Simulation summary

PtCoFe (110) [I4mm], t_film = 7.6 Å
functional: HSEsol
remark: doubtful: it includes the strain energy of another functional's geometry
surface energy σ: 2.4 J m-2

Sc5BiTe4 [Immm], neutral Sc vacancy (site 3 of 3), 30-atom cell, from the pure elements
functional: r2SCAN
formation enthalpy: -0.2 eV

TiV2Ag2S6 (110) [C2/m], t_film = 9.5 Å
functional: PBEsol+DMFT
largest long-lived d-shell local moment in the paramagnetic state: 0.645 μB
largest equal-time local magnetic moment of any d shell: 1.879 μB
effective mass enhancement: 1.516

Cu2AgPS4 [Pmn21], platinum on the copper site (PtCu), substituted fraction x = 1/8
functional: AM05
computed largest eigenvalue gap in the neighborhood of the Fermi level: 0.879 eV
computed energy gap between occupied and unoccupied states: 0.000 eV

In5AlAs2Sb4 [Pm], neutral In-on-Sb antisite (site 1 of 4), 24-atom cell, from the pure elements
functional: LDA
remark: doubtful: it includes the strain energy of another functional's geometry
formation enthalpy: 1.4 eV

thallium nitrite (10-10) [P3121], t_film = 6.4 Å
functional: r2SCAN+rVV10
electron affinity (EA): 3.2 eV

SnCa2Ba (001) [Cmcm], t_film = 9.0 Å
functional: HSE03+SOC
remark: doubtful: it includes the strain energy of another functional's geometry
surface energy σ: 0.6 J m-2

AgInS2 [Pmn21], P substituting for S (next to 1 Ag and 3 In), 1 in 16
functional: r2SCAN
DOS near EF (about ±0.4 eV): 0.130 states/eV per atom

Al2PtRh [Cmmm], neutral aluminum-on-platinum antisite (AlPt), 32-atom host supercell, chemical potentials taken from the elemental phases
functional: WC
remark: doubtful: it includes the strain energy of another functional's geometry
formation enthalpy: 2.1 eV

AlAu [Pnma]
functional: HSE06
remark: doubtful: it includes the strain energy of another functional's geometry
ΔHf: -0.4 eV/atom
observed: AlAu (phase not stated): formation enthalpy = -18.5 kcal/mol (298 K)

Al5Ni4Co3Ti2 [P4mm], iridium on the cobalt site (IrCo) (site 2 of 3), with 8.33% iridium
functional: r2SCAN
unit-cell parameter a: 2.834 Å
length of lattice vector c: 21.06 Å
average distance from the impurity site to the 8 nearest atoms: 2.518 Å
lattice volume change on a per-atom basis: 0.888 %

CoPdGe2Si2 [R3m], (11-20) surface, 5.9 Å film
functional: r2SCAN
DOS near EF (about ±0.2 eV): 0.488 states/eV per atom

GaPt3Sr4 [Pmm2], neutral gallium-on-platinum antisite (GaPt) (next to 2 Ga), 32-atom host supercell
functional: r2SCAN+SOC
DOS near EF (about ±0.4 eV): 0.434 states/eV per atom

RuCo2Ni3Al6 [P2/m], (100) surface, 18.1 Å film
functional: HSE06
computed band-gap energy: 0.0 eV

Si3CO8 [C2]
functional: mBJ
computed band-gap energy: 9.4 eV

Au2SrSiSe4 (010) [I222], t_film = 7.7 Å
functional: HSE06
mean nearest-neighbor separation: 2.432 Å
z_max − z_min of the slab's atomic positions: 7.200 Å
shortest interatomic distance d_min: 2.278 Å